cubic GeTe, at 2 GPa; GGA-PBEsol (remark: doubtful: the gap is so narrow that the bands may be crossed or inverted); calculated smallest valence-to-conduction band gap at the same k-point: 0.042 eV
monoclinic C8H6S2 in P21/c, -1.5% uniaxial strain along [001]; HSE06+D3; calculated band gap: 3.5 eV